Calculated properties

We ran rVV10 on TlNbOBr4 [C2] (at 2 GPa) and found that its lowest optical phonon at the zone centre (negative if imaginary) is 33.35 cm⁻¹.
When K2RbSc3Se6 [Cm] is calculated with PET-MAD-S 1.6+D3(BJ) (machine-learned potential), the lowest optical phonon at the zone centre (negative if imaginary) is 80.69 cm⁻¹.
When La2InCuSi2 [P-6m2] is calculated with HSE06, the lowest optical phonon at the zone centre (negative if imaginary) is -108.1 cm⁻¹.
We ran PET-OMat-S (machine-learned potential) on Ba2In6BiSb [Amm2] and found that its lowest optical phonon at the zone centre (negative if imaginary) is 24.89 cm⁻¹.